1. Al3 Ga2 In1 Te6 (Cm): SCAN (remark: doubtful: it includes the strain energy of another functional's geometry) alloy formation enthalpy from the C2/m parent compounds In2GaTe3 and Al2GaTe3 -0.806 meV atom⁻¹